DFT results

compound; symmetry; case; theory; ΔE_f [eV/atom]; measured
In₄Hf₂Y; I4/mmm; -; r2SCAN+rVV10; -0.4; -
Sc17OsMo3O36; P1; -; r²SCAN; -3.3; -
In₂ZnTeS₃; Pm; -; r2SCAN+rVV10; -0.7; -
V₃Co₂Ca₃O₁₂; C2/c; -; r2SCAN+U; -2.6; -
Hf₇GeC₁₆N₃₂; C2; -; r2SCANh; -0.5; -
Fe₃Zr; P6₃/mmc; -; r²SCAN; 0.1; -
rock-salt ZrN; Fm-3m; -; PBEsol; -1.9; formation enthalpy -88 kcal/mol (rock-salt, 298 K)
Ag₆TeO₈; R-3; -; r²SCAN; -0.4; -
Dy₆Pr₁₇LaO₃₆; P1; -; r²SCAN; -3.7; -
Ni₃Ge₂; R-3m; -; r²SCAN; -0.3; -
GaSiTe; R-3m; -; r2SCAN+rVV10; -0.3; -
Na2Ti3O7-type lithium trititanate; -; -; HSE06; -3.0; -
Ca2LaIr; Pnma; -; r²SCAN; -0.4; -
huttonite (thorium silicate); -; -; r²SCAN; -3.6; formation enthalpy -2110.8 kJ/mol (huttonite, 298.15 K)
Sn₈Be₈Ag₁₆CTe₃₂; P1; ISPIN = 1; r2SCAN+rVV10; -0.1; -
potassium ditelluride; P6₃/mmc; -; r²SCAN; -1.0; -
Cr₂CuSe₄; Fd-3m; -; r²SCAN; -0.7; -
Pd6Ag3Sb; P21/m; -; r²SCAN; -0.2; -
L21 GaVFe₂; -; -; LDA; -0.4; -
In₃SiCN₃; Pm; -; HSE06; 0.0; -
TaTi₇N₈; Fm-3m; -; r²SCAN; -1.8; -
BaIn2O4; P21/c; -; r²SCAN; -2.1; -
AuCsGeSe₃; C2/m; -; r2SCAN+rVV10; -0.7; -
Ga₃Cu₃Te₄Se₂; C2; -; r2SCAN+rVV10; -0.4; -